{"formula": "Ti₃Zn₂Al", "sg": "#123", "xc": "HSE06", "DOS near E_F (about ±0.2 eV) [states/eV per atom]": 0.694, "c11 [GPa]": 129.2, "c12 [GPa]": 130.6, "c13 [GPa]": 95.29, "c33 [GPa]": 150.4, "c44 [GPa]": 100.5}